DFT results

r²SCAN+rVV10, from the Fermi surface run on SmMnSi (space group P4/nmm) finished: mean plasma frequency = 2.20 eV
r²SCAN, from the Fermi surface run on NbV2C (space group Cmmm) finished: mean plasma frequency = 3.95 eV
r²SCAN, from the Fermi surface run on CaCu4P3 (space group P4/mmm) finished: mean plasma frequency = 4.23 eV
r²SCAN, from the Fermi surface run on TaPt (space group P4/mmm) finished: mean plasma frequency = 6.58 eV
r²SCAN+rVV10, from the Fermi surface run on Bi2SbSe4 (space group C2/m) finished: mean plasma frequency = 2.67 eV
r²SCAN, from the Fermi surface run on Hf4AlC3 (space group P63/mmc) finished: mean plasma frequency = 3.37 eV
r²SCAN, from the Fermi surface run on Na3Sr3Zn (space group Imm2) finished: mean plasma frequency = 3.46 eV
r²SCAN, from the Fermi surface run on Th5BS4 (space group I4/m) finished: mean plasma frequency = 4.14 eV
r²SCAN, from the Fermi surface run on tetragonal Nb5Ge3 finished: mean plasma frequency = 2.81 eV
r²SCAN, from the Fermi surface run on Sc3Te2S2 (space group C2/m) finished: mean plasma frequency = 2.77 eV
r²SCAN, from the Fermi surface run on Li4YAs2 (space group R-3m) finished: mean plasma frequency = 3.16 eV
r²SCAN, from the Fermi surface run on BaAl4 (space group I4/mmm) finished: mean plasma frequency = 3.84 eV